compound  symmetry  functional  calculated largest energy gap near the Fermi level [eV]  calculated E_LUMO − E_HOMO [eV]  experimental value
SiO₂  I4̄m2  rSCAN  6.466  6.466  SiO2 (α-quartz, P3121): band gap 8.9 eV